Calculations on Ca9Pd in P-31m with r²SCAN yield a density of 1.94 g/cm³, an energy above the lowest-energy combination of other phases of 12 meV/atom, a cohesive energy of 2.44 eV/atom and a density of states at the Fermi level of 1.01 per eV per atom.
Calculations on Sc3Zr2N4 in R-3m with phonons alone in r2SCAN, at 300 K yield a conduction-electron mean free path at room temperature calculated with r2SCAN plus any correction for spin-orbit interaction of 5.8 nm and a r2SCAN electron-phonon resistivity at room temperature, SOC-corrected where applicable of 33.52 μΩ-cm.